Simulation summary

At the HSE06 on r²SCAN geometries level, a Ga atom (bonded to 4 O; to 5 O without the defect; 2.57 Å from the defect) at an O vacancy (charge 0; the missing O was bonded to 2 Ga and 2 Zn; nearest metals Ga at 1.2 Å, Zn at 1.8 Å, Zn at 1.9 Å, Ga at 2.6 Å and Ga at 2.9 Å) in amorphous InGaZnO4 with a low mass density of 5.53 g cm⁻³ (remark: such values missed their lab check; a learned potential made the glass) shows a C_Q(⁷¹Ga) of 11.7 MHz.